Computed values

[rev-vdW-DF2] Ge4S2SeTe (Pm, No. 6), +1% biaxial strain in the (001) plane: a-axis lattice constant = 4.505 angstrom, cell parameter along the b axis = 3.913 angstrom, c-axis length = 10.88 angstrom, mass density = 4.860 g/cm^3, average distance from each atom to its closest neighbor = 2.512 angstrom, shortest S–X distance (X in the first shell) = 2.419 angstrom
[GGA-PBEsol] MoSi6W2 (C222, No. 21), +0.75% uniaxial strain along [100]: a-axis lattice constant = 4.614 angstrom, cell parameter along the b axis = 7.935 angstrom, c-axis length = 6.584 angstrom, mass density = 8.710 g/cm^3, average distance from each atom to its closest neighbor = 2.558 angstrom, shortest Mo–X distance (X in the first shell) = 2.565 angstrom